Q: What does r²SCAN give for Sc₂GaP (space group No. 63) (-0.5% biaxial strain in the (001) plane)?
A: The unit-cell edge length a is 3.838 Å, the b is 20.93 Å, the c lattice constant is 3.853 Å, the density ρ is 4.091 g/cm³, the mean nearest-neighbour (NN) spacing is 2.545 Å and the minimum first-shell coordination distance d_min of Ga is 2.524 Å.